| Compound | System | Theory | Remark | out-of-plane polarization change ΔP_z from cubic fluorite to the film-center structure at zero field [μC/cm2] | Electric displacement field at the center of the film [μC/cm2] | out-of-plane strain at the film center relative to bulk with the same in-plane lattice parameters [%] | avg. out-of-plane polar cation–anion offset (bulk) [Å] |
|---|---|---|---|---|---|---|---|
| a shorted capacitor of polar (Pca21) Hf0.5Zr0.5O2 (001) between Cu(001) electrodes | 8 cation planes thick, ordered alloy, fcc Cu strained to fit the film, abrupt single-domain model, polarization counted from cubic fluorite | r2SCAN+rVV10 | not checked against measurements | 57.8 | 58.0 | -0.2 | 0.29 |